Computed values

RPBE//rev-vdW-DF2 gives the elementary step cyclo[C(CH2)CHCHCHCH]* → cyclo[C(CH)CHCHCHCH]* + H* on the Ir(100) surface a reaction barrier measured from the adsorbed reactant of 0.91 eV and a transition-state energy referenced to the vapor-phase reactant of -1.73 eV.